## K2YbCl4 [I4/mmm]
HSE results
average volume per atom: 33 A^3/atom

## Ba2GaNbO6 [Fm-3m]
mBEEF results
remark: doubtful
CBM effective mass: 1.81 m₀

## Y6TeS12 [R-3]
PET-OMat-S (machine-learned potential) results
enthalpy of formation: -1.6 eV/atom

## BaCo2Ge2 [I4/mmm]
HSE results
calculated Eg: 0.0 eV

## FrCsBr2Cl2 [P-1]
GGA-PBEsol results
bulk modulus: 9 GPa

## Hf2WPd [P4/mmm]
r²SCAN results
average volume per atom: 18 A^3/atom

## Cs2HgClBr3 [Immm]
DD-r²SCANH results
calculated min. direct gap: 4.347 eV

## InLaYAl [F-43m]
r²SCAN-L results
calculated Eg: 0.0 eV

## LaCr2Si2C [P4/mmm], -1% uniaxial strain along [001]
GGA-PBEsol results
frequency of the lowest Γ-point optical mode (negative values denote imaginary frequencies): 165.8 cm-1

## In2GaN3 [P-3m1], on the lattice of Sc2GaN3
GLLB-SC results
CBM effective mass: 0.16 m₀

## TaMnIrAl [F-43m], +1.5% uniaxial strain along [111]
HSE results
calculated min. direct gap: 1.418 eV
strain energy Es: 3.954 meV atom⁻¹
applied uniaxial stress (σ > 0 for tension): 5.949 GPa

## Cs2Sb2OTe3 [P1]
MACE-MPA-0 (machine-learned potential) results
enthalpy of formation: -0.8 eV/atom

## β-MoSi2 [P6222], +2.4% biaxial strain in the (10-10) plane
B1WC results
calculated Eg: 0.8 eV

## rhombohedral potassium niobate [R3m], +4.5% shear strain between [11-20] and [1-100]
HSE results
calculated min. direct gap: 4.572 eV
strain energy Es: 6.158 meV atom⁻¹
tangential stress: 3.279 GPa

## Be5NbO6 [C2/m]
SevenNet-l3i5 (machine-learned potential) results
remark: without LO-TO splitting
ω_max(Γ): 1143 cm-1

## Ag2HgSnS2Te2 [C2]
HSE results
hole conductivity effective mass (directional harmonic mean): 0.208 m₀